Relaxed structures from a DFT study of interstitial H near the interface of Hf0.5Zr0.5O2/SiO2 on Si(001)

They can include metastable forms and reference structures, such as a clean host or a free molecule. Learned potentials proposed many of the starting structures, and made any amorphous part.

A periodic cell (H5Hf17O130Si122Zr16, net moment 1 μB), relaxed in r2SCAN:
290
Lattice="10.8885 0 0 0 10.8885 0 1.0861 -0.355 38.0228" pbc="T T T"
O 2.855 2.741 0.145
O 8.32 8.122 0.201
Si 4.034 3.867 0.284
Si 9.466 9.277 0.259
Si 1.596 1.738 0.418
Si 2.012 7.056 0.376
Si 4.11 9.396 0.406
Si 7.211 6.973 0.5
Si 7.52 1.808 0.56
Si 9.193 3.591 0.593
Si 0.252 8.162 1.536
Si 2.839 0.063 1.607
Si 5.684 2.797 1.643
Si 8.496 0.035 1.71
Si 3.04 5.477 1.722
Si 5.642 8.208 1.734
Si 0.11 2.781 1.849
Si 8.326 5.395 1.797
Si 4.283 1.395 2.967
Si 9.798 6.812 2.994
Si 1.54 9.547 2.992
Si 7.043 9.59 3.038
Si 1.57 4.175 3.067
Si 4.354 6.822 3.126
Si 9.794 1.313 3.19
Si 6.938 4.118 3.152
Si 5.642 0.048 4.376
Si 8.361 2.726 4.436
Si 2.942 2.758 4.368
Si 0.228 5.512 4.437
Si 2.925 8.21 4.381
Si 8.416 8.188 4.361
Si 0.271 -0.031 4.487
Si 5.661 5.488 4.528
Si 1.62 1.396 5.782
Si 6.993 1.386 5.776
Si 4.264 4.104 5.795
Si 9.745 4.115 5.769
Si 1.581 6.87 5.779
Si 7.072 6.86 5.798
Si 9.747 9.522 5.788
Si 4.297 9.567 5.757
Si 8.376 0.024 7.107
Si 0.229 2.756 7.124
Si 5.651 2.756 7.133
Si 2.926 5.498 7.128
Si 5.676 8.218 7.13
Si 2.966 0.045 7.154
Si 8.409 5.477 7.158
Si 0.219 8.187 7.158
Si 4.328 1.409 8.519
Si 9.731 1.391 8.469
Si 1.576 4.144 8.485
Si 7.013 4.113 8.492
Si 4.308 6.839 8.486
Si 9.759 6.837 8.533
Si 1.583 9.559 8.494
Si 7.04 9.578 8.497
Si 11.073 0.015 9.824
Si 8.365 2.74 9.846
Si 2.971 2.818 9.831
Si 5.708 0.056 9.865
Si 5.664 5.479 9.855
Si 11.117 5.476 9.88
Si 2.966 8.212 9.852
Si 8.383 8.213 9.87
Si 1.579 1.416 11.07
Si 9.703 4.12 11.191
Si 1.602 6.855 11.217
Si 7.001 6.856 11.213
Si 4.365 9.57 11.197
Si 7.041 1.395 11.28
Si 4.331 4.142 11.268
Si 9.721 9.575 11.26
Si 2.983 0.124 12.403
Si 11.086 2.697 12.432
Si 8.358 5.508 12.56
Si 2.986 5.554 12.607
Si 5.692 8.216 12.63
Si 11.126 8.215 12.573
Si 8.345 0.001 12.69
Si 5.692 2.767 12.651
Si 1.552 4.084 13.719
Si 1.682 9.646 13.748
Si 4.295 1.355 13.932
Si 9.803 1.366 13.919
Si 9.743 6.864 13.923
Si 7.028 4.173 14.007
Si 4.271 6.956 14.06
Si 7.012 9.525 14.146
Si 2.642 2.557 15.077
Si 10.956 5.241 15.062
Si 0.57 0.226 15.164
Si 8.748 3.03 15.152
Si 3.294 8.817 15.227
Si 5.109 10.443 15.24
Si 5.874 5.801 15.32
Si 8.248 7.898 15.45
O 1.581 1.431 15.608
O 9.86 4.14 15.664
O 7.079 6.807 15.778
H 0.85 5.879 16.144
O 3.076 3.343 16.433
O 8.171 2.266 16.479
H 5.389 -0.016 16.641
O 11.214 10.301 16.57
O 5.15 5.412 16.728
O 2.509 8.706 16.696
O 8.921 8.195 16.928
Si 1.304 9.421 17.543
Si 7.885 2.789 17.975
Si 2.57 3.443 17.968
O 6.448 3.53 17.953
O 1.06 4.082 18.028
O 10.009 6.008 17.968
Si 5.313 4.673 18.146
Si 9.785 7.601 18.177
O 11.238 8.309 18.225
O 9.224 3.573 18.463
O 2.567 1.984 18.633
O 3.817 4.255 18.649
Si 10.501 4.595 18.611
O 1.985 10.322 18.7
O 7.599 1.52 18.919
O 5.961 5.599 19.303
Si 2.008 0.804 19.57
O 8.999 7.87 19.599
O 11.344 1.205 19.917
O 6.583 10.24 20.077
O 10.743 4.827 20.182
Si 7.484 0.668 20.252
O 8.986 0.347 20.742
Si 6.397 5.252 20.829
O 2.877 0.661 20.914
O 7.808 4.495 21.098
Si 10.361 1.078 21.17
Si 9.22 8.091 21.199
H 6.996 2.561 21.415
Hf 6 8.894 21.404
O 6.847 1.598 21.513
O 5.289 4.209 21.46
O 6.413 6.742 21.485
O 10.421 9.028 21.551
O 3.307 5.841 21.669
Zr 9.795 4.555 21.844
O 4.155 8.326 21.912
O 10.062 2.495 21.955
O 9.333 6.663 22.014
O 7.898 8.674 22.047
O 2.848 3.215 22.197
Si 3.891 4.434 22.224
O 1.576 7.74 22.174
O 11.041 0.335 22.433
Si 3.048 7.25 22.407
O 5.455 10.403 22.635
Hf 3.15 1.116 22.838
O 11.355 4.858 23.181
Zr 0.707 9.256 23.163
O 2.597 10.033 23.347
Zr 7.624 6.734 23.351
Hf 6.547 1.004 23.738
O 4.8 1.991 23.709
O 1.612 1.868 23.815
O 6.472 5.139 23.783
O 3.833 4.692 23.87
O 8.888 4.913 23.877
O 8.452 1.862 24.029
O 5.901 7.715 24.046
Hf 10.467 1.554 24.077
O 3.361 7.266 24.078
Hf 1.894 3.864 24.244
Zr 4.444 9.3 24.216
O 11.489 7.819 24.706
Zr 10.433 6.006 24.828
O 10.684 10.619 24.83
Zr 7.499 3.638 24.919
O 8.762 7.461 24.859
Hf 5.053 6.004 24.996
O 6.237 10.196 24.967
O 3.726 0.349 25.23
O 10.992 3.139 25.326
O 1.41 5.487 25.546
O 6.567 1.648 25.721
O 5.595 4.093 25.86
O 2.706 3.042 25.983
Zr 4.577 2.275 26.053
Hf 2.156 7.333 26.057
O 3.72 8.752 26.106
O 6.699 6.292 26.348
O 3.777 6.045 26.556
O 8.628 9.707 26.609
O 9.782 5.971 26.697
Hf 8.294 7.561 26.872
Hf 10.514 10.432 26.87
Zr 6.805 10.597 26.87
O 1.46 0.79 26.966
O 7.939 3.663 26.958
O 1.246 9.102 26.951
Zr 3.016 10.45 27.006
O 9.93 1.471 27.081
Hf 0.925 2.725 27.227
O 4.774 0.699 27.51
O 6.515 8.73 27.672
Zr 6.487 4.827 27.838
O 1.884 6.876 28.117
O 4.968 3.306 28.155
O 9.924 7.884 28.171
O 7.352 1.019 28.328
O 10.384 3.906 28.287
Hf 8.847 2.494 28.432
O 2.271 3.73 28.416
Zr 3.29 5.491 28.544
O 7.98 6.115 28.591
Hf 9.91 5.83 28.868
O 5.182 6.278 28.927
O 2.752 9.65 28.995
O 10.584 10.325 28.953
Zr 11.678 8.495 29.089
Zr 5.647 1.736 29.312
O 0.903 1.851 29.445
O 7.24 3.416 29.477
Hf 5.763 8.209 29.484
O 5.434 10.39 29.804
O 3.729 1.441 29.981
O 11.077 6.885 30.228
Hf 2.356 2.906 30.306
O 9.246 1.889 30.357
O 2.971 5.023 30.463
O 7.361 8.099 30.493
Hf 3.613 10.301 30.619
Zr 10.856 0.488 30.684
O 9.508 4.677 30.819
O 4.392 8.384 30.978
O 11.742 9.339 31.004
O 5.791 2.519 31.337
Zr 7.883 3.233 31.48
O 1.956 0.836 31.703
O 1.018 3.68 31.699
Si 10.546 4.489 32.035
Si 7.691 8.373 32.049
O 3.437 3.302 32.218
O 7.067 4.948 32.172
Hf 11.144 7.833 32.248
O 9.155 7.824 32.325
O 9.854 0.117 32.407
O 2.375 7.181 32.352
O 7.452 9.933 32.374
Si 4.804 2.569 32.63
Zr 2.486 5.146 32.561
O 7.743 1.685 32.713
O 11.196 5.783 32.737
O 3.211 9.805 32.779
O 6.482 7.589 32.899
Si 8.366 0.234 33.017
O 4.276 1.074 33.015
Hf 4.048 7.917 33.048
Si 2.754 0.447 33.088
O 9.745 3.564 33.142
O 4.72 5.921 33.067
Si 6.366 5.929 33.211
O 5.427 3.308 33.946
O 11.197 8.704 34.029
O 1.934 0.746 34.414
O 2.415 5.194 34.527
O 8.196 0.047 34.638
O 7.182 5.813 34.619
Si 9.97 3.416 34.8
O 3.395 7.614 34.91
O 11.495 2.855 35.143
O 8.773 2.49 35.328
O 9.255 7.451 35.34
O 3.47 2.54 35.424
O 9.634 4.891 35.364
Si 1.946 1.937 35.526
Si 5.095 2.803 35.474
Si 2.429 6.454 35.543
Si 10.748 8.132 35.459
O 6.177 1.576 35.643
Si 8.489 6.041 35.568
Si 7.786 1.235 35.652
O 11.811 6.976 35.848
O 5.426 3.829 36.701
O 10.801 9.235 36.683
O 1.859 1.266 37.001
O 2.874 5.892 37.004
O 8.158 0.783 37.15
O 7.88 5.982 37.075
H 5.843 9.611 37.217
H 10.77 3.663 37.289
O 4.114 7.904 37.956

A periodic cell (H5Hf17O130Si122Zr16, charge -1), relaxed in r2SCAN:
290
Lattice="10.8885 0 0 0 10.8885 0 1.0861 -0.355 38.0228" pbc="T T T"
O 2.867 2.749 0.146
O 8.332 8.13 0.21
Si 4.043 3.877 0.297
Si 9.473 9.289 0.28
Si 1.607 1.749 0.425
Si 2.021 7.07 0.401
Si 4.124 9.405 0.439
Si 7.218 6.986 0.517
Si 7.522 1.817 0.59
Si 9.197 3.594 0.621
Si 2.844 0.072 1.627
Si 0.258 8.17 1.559
Si 8.499 0.039 1.733
Si 5.686 2.806 1.667
Si 3.045 5.481 1.74
Si 8.328 5.402 1.815
Si 5.652 8.211 1.764
Si 0.12 2.779 1.866
Si 4.288 1.399 2.991
Si 9.803 6.814 3.015
Si 1.547 9.552 3.015
Si 1.578 4.174 3.088
Si 4.36 6.821 3.149
Si 7.052 9.59 3.067
Si 9.802 1.312 3.211
Si 6.942 4.124 3.176
Si 5.646 0.047 4.397
Si 2.946 2.757 4.393
Si 2.929 8.209 4.399
Si 8.424 8.184 4.386
Si 0.276 -0.034 4.509
Si 8.366 2.725 4.45
Si 0.232 5.508 4.455
Si 5.664 5.486 4.552
Si 1.626 1.39 5.806
Si 7 1.382 5.795
Si 4.27 4.097 5.82
Si 9.749 4.109 5.788
Si 1.587 6.864 5.797
Si 7.078 6.855 5.823
Si 9.755 9.514 5.813
Si 4.301 9.561 5.778
Si 8.38 0.016 7.121
Si 0.231 2.747 7.14
Si 2.929 5.49 7.144
Si 5.679 8.21 7.147
Si 2.97 0.035 7.173
Si 5.657 2.745 7.15
Si 8.413 5.466 7.175
Si 0.226 8.176 7.176
Si 4.335 1.395 8.538
Si 9.735 1.38 8.486
Si 1.58 4.133 8.5
Si 7.019 4.099 8.511
Si 4.311 6.828 8.503
Si 1.59 9.544 8.515
Si 7.045 9.567 8.512
Si 9.764 6.824 8.551
Si 11.075 -0.001 9.834
Si 2.973 2.803 9.838
Si 5.711 0.036 9.879
Si 8.369 2.724 9.858
Si 5.666 5.464 9.865
Si 11.12 5.459 9.892
Si 2.971 8.196 9.867
Si 8.386 8.2 9.877
Si 1.586 1.397 11.079
Si 9.709 4.098 11.203
Si 1.607 6.835 11.23
Si 7.007 6.84 11.22
Si 4.373 9.546 11.216
Si 7.047 1.374 11.292
Si 4.334 4.122 11.276
Si 9.724 9.556 11.27
Si 2.985 0.102 12.408
Si 11.091 2.671 12.437
Si 2.989 5.529 12.616
Si 8.363 5.489 12.556
Si 5.697 8.188 12.643
Si 11.127 8.194 12.579
Si 8.349 -0.024 12.698
Si 5.691 2.744 12.652
Si 1.556 4.055 13.726
Si 1.687 9.621 13.756
Si 4.296 1.331 13.938
Si 9.812 1.337 13.926
Si 9.746 6.836 13.929
Si 7.033 4.153 13.998
Si 4.276 6.925 14.074
Si 7.019 9.495 14.158
Si 2.642 2.526 15.084
Si 8.749 3.009 15.137
Si 10.957 5.209 15.065
Si 0.575 0.193 15.177
Si 3.297 8.787 15.23
Si 5.11 10.414 15.24
Si 5.88 5.763 15.329
Si 8.252 7.861 15.457
O 1.582 1.4 15.623
O 9.86 4.11 15.672
O 7.077 6.777 15.793
H 0.849 5.84 16.154
O 3.073 3.302 16.449
O 8.144 2.248 16.456
H 5.387 -0.043 16.643
O 11.224 10.269 16.591
O 5.181 5.347 16.747
O 2.51 8.662 16.702
O 8.93 8.135 16.943
Si 1.31 9.376 17.555
Si 7.88 2.717 17.969
Si 2.573 3.382 17.985
O 6.44 3.453 18.016
O 10.026 5.941 17.98
O 1.059 4.008 18.068
Si 5.315 4.611 18.167
Si 9.795 7.534 18.186
O 11.239 8.261 18.236
O 9.218 3.499 18.47
Si 10.493 4.523 18.63
O 2.597 1.921 18.651
O 3.815 4.208 18.665
O 2.002 10.26 18.723
O 7.613 1.405 18.861
O 5.952 5.534 19.338
Si 2.031 0.745 19.592
O 9.001 7.77 19.611
O 11.364 1.149 19.919
O 6.613 10.102 20.008
Si 7.505 0.535 20.185
O 10.707 4.755 20.207
O 9.012 0.243 20.678
Si 6.391 5.152 20.857
O 2.878 0.612 20.952
Si 10.359 1.001 21.149
O 7.796 4.39 21.116
Si 9.215 7.992 21.213
Hf 6.008 8.76 21.343
H 7.024 2.413 21.372
O 6.871 1.45 21.455
O 5.286 4.118 21.494
O 6.412 6.627 21.539
O 10.418 8.93 21.55
O 3.314 5.75 21.754
O 10.044 2.42 21.925
Zr 9.767 4.481 21.87
O 4.15 8.242 21.902
O 9.311 6.574 22.049
O 7.891 8.581 22.04
O 1.565 7.654 22.201
O 2.846 3.149 22.252
Si 3.909 4.346 22.293
O 10.992 0.262 22.435
Si 3.042 7.183 22.437
O 5.596 10.226 22.608
Hf 3.138 1.06 22.894
O 11.317 4.809 23.187
Zr 0.689 9.198 23.165
O 2.57 9.959 23.3
Zr 7.605 6.663 23.409
O 4.989 1.942 23.554
Hf 6.606 0.821 23.684
O 1.545 1.819 23.811
O 8.37 1.949 23.942
O 6.46 5.029 23.868
O 3.868 4.561 23.953
O 8.863 4.879 23.981
Hf 10.419 1.539 24.052
O 3.362 7.206 24.101
O 5.897 7.635 24.076
Zr 4.427 9.246 24.202
Hf 1.85 3.82 24.261
O 11.485 7.822 24.732
Zr 10.44 6.006 24.838
O 8.765 7.484 24.849
O 10.602 10.624 24.834
O 3.703 0.363 25.043
O 6.212 10.171 25.006
Zr 7.479 3.62 25.079
Hf 5.045 5.962 25.057
O 10.945 3.114 25.323
O 1.41 5.488 25.533
O 6.58 1.691 25.589
Zr 4.472 2.235 25.731
O 2.633 3.057 26.022
O 5.593 4.071 26.023
Hf 2.152 7.341 26.103
O 3.717 8.768 26.105
O 6.72 6.309 26.355
O 3.775 6.069 26.595
O 8.578 9.779 26.631
O 9.797 6.011 26.704
O 1.417 0.805 26.942
Hf 8.302 7.63 26.863
O 1.246 9.136 26.942
Hf 10.487 10.443 26.883
Zr 6.699 10.629 26.932
O 8.001 3.768 26.965
Zr 3.024 10.519 26.952
O 9.905 1.49 27.115
Hf 0.905 2.739 27.244
O 4.76 0.893 27.401
O 6.536 8.736 27.668
Zr 6.487 4.951 27.946
O 1.876 6.886 28.131
O 9.952 7.957 28.125
O 7.298 1.153 28.283
O 10.373 3.947 28.299
O 2.211 3.784 28.44
Hf 8.865 2.527 28.471
O 4.864 3.736 28.553
Zr 3.355 5.477 28.589
O 8.013 6.207 28.62
Hf 9.941 5.886 28.853
O 5.209 6.412 28.946
O 2.738 9.73 28.962
O 10.586 10.358 28.973
Zr 11.709 8.537 29.075
Zr 5.586 1.927 29.224
O 0.894 1.882 29.453
O 7.279 3.501 29.468
Hf 5.787 8.31 29.501
O 5.408 10.435 29.672
O 3.728 1.503 29.956
O 11.053 6.957 30.23
Hf 2.345 2.961 30.307
O 9.238 1.909 30.375
O 2.897 5.114 30.489
O 7.395 8.196 30.503
Hf 3.616 10.361 30.58
Zr 10.875 0.509 30.695
O 9.528 4.702 30.832
O 4.409 8.473 30.994
O 0.896 9.383 31.007
O 5.825 2.545 31.324
Zr 7.894 3.269 31.491
O 1.976 0.886 31.692
O 1.028 3.693 31.743
Si 10.559 4.522 32.052
Si 7.709 8.432 32.066
O 3.48 3.369 32.183
O 7.071 4.987 32.174
Hf 11.159 7.881 32.249
O 9.169 7.882 32.348
O 9.866 0.148 32.417
O 2.385 7.231 32.369
O 7.453 9.987 32.408
Si 4.832 2.617 32.612
Zr 2.499 5.19 32.578
O 7.769 1.737 32.747
O 11.213 5.827 32.733
O 3.22 9.857 32.782
O 6.498 7.634 32.897
Si 8.383 0.28 33.039
O 4.288 1.129 33.001
Si 2.77 0.497 33.079
O 4.731 5.974 33.072
Hf 4.052 7.975 33.058
O 9.751 3.613 33.167
Si 6.378 5.976 33.213
O 5.44 3.346 33.943
O 11.208 8.739 34.041
O 1.943 0.8 34.401
O 2.43 5.237 34.544
O 7.196 5.855 34.62
O 8.23 0.089 34.66
Si 9.983 3.458 34.823
O 3.409 7.657 34.924
O 11.509 2.897 35.16
O 8.789 2.531 35.359
O 3.484 2.577 35.424
O 9.646 4.933 35.385
O 9.264 7.489 35.352
Si 1.961 1.974 35.532
Si 5.11 2.836 35.474
Si 10.759 8.168 35.472
O 6.193 1.609 35.636
Si 8.496 6.08 35.582
Si 2.444 6.496 35.56
Si 7.803 1.272 35.672
O 11.824 7.013 35.859
O 5.439 3.849 36.712
O 10.809 9.261 36.705
O 1.877 1.287 36.999
O 2.884 5.923 37.017
O 7.879 6.014 37.083
O 8.157 0.811 37.169
H 10.767 3.659 37.313
H 5.86 9.619 37.25
O 4.128 7.915 37.983

A periodic cell (H5Hf17O130Si122Zr16, charge +1), relaxed in r2SCAN:
290
Lattice="10.8885 0 0 0 10.8885 0 1.0861 -0.355 38.0228" pbc="T T T"
O 2.859 2.747 0.121
O 8.332 8.125 0.185
Si 4.031 3.879 0.288
Si 9.46 9.297 0.267
Si 1.597 1.752 0.412
Si 2.013 7.081 0.393
Si 4.12 9.409 0.416
Si 7.209 6.992 0.503
Si 7.514 1.822 0.576
Si 9.191 3.598 0.601
Si 0.25 8.18 1.544
Si 2.84 0.073 1.606
Si 8.49 0.043 1.719
Si 5.68 2.808 1.653
Si 3.037 5.485 1.725
Si 5.647 8.218 1.746
Si 0.113 2.786 1.85
Si 8.324 5.405 1.794
Si 4.285 1.397 2.973
Si 9.801 6.814 2.995
Si 1.548 9.554 2.998
Si 1.574 4.175 3.072
Si 4.361 6.821 3.129
Si 7.049 9.591 3.052
Si 9.802 1.313 3.192
Si 6.944 4.123 3.157
Si 5.645 0.047 4.383
Si 8.367 2.724 4.438
Si 2.946 2.756 4.375
Si 0.232 5.509 4.439
Si 2.931 8.207 4.383
Si 8.423 8.184 4.37
Si 0.277 -0.032 4.492
Si 5.666 5.485 4.535
Si 1.629 1.388 5.789
Si 7.003 1.378 5.78
Si 4.274 4.095 5.8
Si 9.754 4.106 5.773
Si 1.591 6.861 5.78
Si 7.081 6.851 5.805
Si 9.759 9.513 5.793
Si 4.306 9.557 5.762
Si 8.387 0.011 7.111
Si 0.238 2.744 7.13
Si 5.661 2.743 7.137
Si 2.936 5.487 7.131
Si 5.686 8.205 7.136
Si 2.975 0.031 7.159
Si 8.417 5.463 7.163
Si 0.231 8.174 7.161
Si 4.345 1.387 8.522
Si 9.744 1.373 8.475
Si 1.591 4.127 8.488
Si 7.026 4.093 8.497
Si 4.323 6.819 8.492
Si 9.774 6.819 8.535
Si 1.598 9.538 8.5
Si 7.057 9.557 8.501
Si 11.084 -0.011 9.828
Si 2.987 2.795 9.831
Si 5.726 0.031 9.868
Si 8.375 2.717 9.851
Si 5.68 5.457 9.863
Si 11.131 5.455 9.882
Si 2.981 8.189 9.859
Si 8.398 8.187 9.877
Si 1.597 1.389 11.066
Si 9.717 4.096 11.19
Si 1.617 6.827 11.221
Si 7.027 6.823 11.226
Si 4.393 9.536 11.2
Si 7.06 1.363 11.287
Si 4.351 4.109 11.271
Si 9.736 9.544 11.268
Si 3.008 0.096 12.39
Si 11.094 2.664 12.422
Si 2.999 5.514 12.604
Si 8.384 5.472 12.579
Si 5.721 8.181 12.642
Si 11.141 8.182 12.581
Si 8.362 -0.034 12.701
Si 5.713 2.733 12.658
Si 1.559 4.042 13.707
Si 1.716 9.612 13.731
Si 4.316 1.312 13.931
Si 9.829 1.331 13.92
Si 7.066 4.115 14.023
Si 9.773 6.826 13.95
Si 4.301 6.896 14.054
Si 7.042 9.486 14.171
Si 0.605 0.19 15.144
Si 2.655 2.515 15.053
Si 10.982 5.188 15.08
Si 8.784 2.973 15.19
Si 3.325 8.757 15.193
Si 5.125 10.398 15.244
Si 5.908 5.742 15.315
Si 8.275 7.847 15.483
O 1.61 1.39 15.641
O 9.891 4.091 15.702
O 7.092 6.765 15.784
H 0.883 5.806 16.17
O 3.104 3.364 16.378
O 8.245 2.195 16.529
O 11.219 10.222 16.534
H 5.378 -0.063 16.652
O 5.22 5.329 16.739
O 2.518 8.609 16.658
O 8.922 8.077 16.998
Si 1.297 9.307 17.471
Si 2.664 3.397 17.923
Si 7.968 2.68 18.039
O 6.549 3.464 18.012
O 10.069 5.896 18.031
O 1.146 3.977 18.104
Si 5.407 4.598 18.15
Si 9.821 7.486 18.215
O 11.264 8.214 18.215
O 2.748 1.874 18.483
O 9.322 3.449 18.542
O 1.969 10.215 18.649
O 3.91 4.163 18.652
Si 10.578 4.489 18.666
O 7.661 1.431 18.99
O 6.029 5.546 19.315
Si 2.093 0.735 19.377
O 9.103 7.736 19.686
O 0.681 1.286 19.92
O 6.835 10.049 19.987
O 10.827 4.74 20.246
Si 7.671 0.531 20.312
H 3.854 1.199 20.498
O 9.26 0.277 20.635
O 3.181 0.515 20.665
Si 6.476 5.155 20.826
O 7.943 4.554 21.132
Si 10.563 1.053 21.15
Hf 6.092 8.724 21.226
Si 9.276 8.004 21.278
O 5.391 4.146 21.483
O 6.462 6.633 21.517
O 7.089 1.22 21.646
O 3.233 5.59 21.683
O 10.405 9.031 21.658
O 3.158 2.823 21.759
Zr 9.847 4.504 21.878
O 4.235 8.087 21.887
O 10.169 2.421 21.988
Si 3.915 4.173 22.125
O 1.623 7.655 22.122
O 7.91 8.547 22.062
O 9.447 6.619 22.161
Si 3.062 7.051 22.349
O 11.422 0.365 22.363
O 5.608 10.11 22.557
Hf 3.016 1.087 22.933
Zr 0.807 9.204 23.129
O 2.73 9.927 23.175
O 11.356 4.879 23.3
Zr 7.606 6.59 23.356
Hf 6.612 0.809 23.535
O 4.888 1.796 23.568
O 1.618 2.16 23.746
O 3.788 4.338 23.817
O 6.467 4.954 23.839
Hf 10.501 1.637 24.047
O 8.46 1.945 24.038
O 8.877 4.88 23.992
O 3.358 7.042 24.03
Zr 4.512 9.073 24.04
O 5.894 7.532 24.104
Hf 1.827 4.031 24.544
O 11.527 7.855 24.695
O 10.698 -0.193 24.775
Zr 10.361 6.115 24.837
O 8.696 7.491 24.839
Hf 5.021 5.841 25.003
O 6.068 10.186 24.955
O 3.388 0.54 25.065
Zr 7.522 3.587 25.072
O 10.96 3.097 25.426
O 6.567 1.682 25.533
Zr 4.5 2.202 25.727
O 1.264 5.559 25.748
O 3.647 8.844 25.943
O 5.556 4.009 25.957
O 2.687 3.066 26.137
Hf 2.164 7.38 26.109
O 6.653 6.271 26.347
O 3.741 6.03 26.531
O 8.554 9.78 26.529
O 9.673 6.013 26.69
Zr 6.746 -0.228 26.827
Hf 10.459 10.454 26.846
Hf 8.227 7.611 26.855
O 1.218 9.141 26.917
Zr 2.944 10.522 26.919
O 1.367 0.802 26.971
O 7.943 3.758 26.979
O 9.846 1.467 27.142
O 4.674 0.862 27.323
Hf 0.871 2.726 27.362
O 6.471 8.806 27.621
Zr 6.446 4.944 27.951
O 1.97 6.99 28.147
O 9.906 7.956 28.093
O 7.206 1.158 28.246
O 10.3 3.947 28.308
Hf 8.804 2.515 28.481
O 4.846 3.686 28.498
O 2.138 3.851 28.489
Zr 3.333 5.509 28.608
O 7.939 6.225 28.627
Hf 9.866 5.886 28.863
O 5.18 6.435 28.912
O 2.711 9.768 28.923
O 10.554 10.362 28.934
Zr 11.665 8.546 29.062
Zr 5.552 1.917 29.292
O 0.867 1.898 29.44
O 7.237 3.497 29.486
Hf 5.732 8.361 29.478
O 5.356 10.496 29.698
O 3.674 1.527 29.94
O 11.032 6.947 30.185
Hf 2.313 2.99 30.338
O 9.206 1.9 30.363
O 2.941 5.115 30.5
O 7.341 8.241 30.464
Hf 3.549 10.381 30.579
Zr 10.834 0.507 30.684
O 9.484 4.725 30.826
O 4.355 8.495 30.957
O 11.756 9.391 30.977
O 5.779 2.545 31.331
Zr 7.866 3.285 31.516
O 1.927 0.904 31.68
O 0.99 3.736 31.729
Si 7.668 8.443 32.034
Si 10.517 4.554 32.05
O 3.432 3.368 32.202
O 7.018 4.99 32.162
O 2.352 7.244 32.35
O 9.134 7.888 32.285
Hf 11.126 7.9 32.252
O 9.831 0.137 32.391
O 7.417 9.992 32.395
Si 4.787 2.615 32.628
Zr 2.473 5.211 32.596
O 7.742 1.735 32.728
O 11.171 5.858 32.729
O 3.156 9.863 32.756
O 6.457 7.639 32.855
Si 8.352 0.277 33.033
O 4.245 1.119 32.98
Si 2.719 0.503 33.075
O 9.709 3.628 33.148
O 4.688 5.987 33.067
Hf 4.016 7.991 33.052
Si 6.336 5.988 33.205
O 5.415 3.343 33.94
O 11.163 8.759 34.022
O 1.898 0.809 34.394
O 2.396 5.253 34.544
O 8.207 0.092 34.648
O 7.164 5.876 34.601
Si 9.95 3.468 34.816
O 3.372 7.674 34.903
O 11.479 2.911 35.136
O 8.754 2.537 35.334
O 9.23 7.505 35.324
O 3.456 2.581 35.401
O 9.613 4.946 35.362
Si 1.929 1.986 35.526
Si 5.085 2.834 35.477
Si 10.72 8.187 35.463
O 6.166 1.604 35.625
Si 8.465 6.096 35.569
Si 2.41 6.516 35.561
Si 7.777 1.274 35.667
O 11.789 7.032 35.834
O 5.422 3.855 36.7
O 10.782 9.28 36.688
O 1.853 1.298 36.989
O 2.855 5.94 37.007
O 7.854 6.026 37.068
O 8.146 0.815 37.156
H 5.857 9.619 37.225
H 10.756 3.659 37.289
O 4.125 7.915 37.961
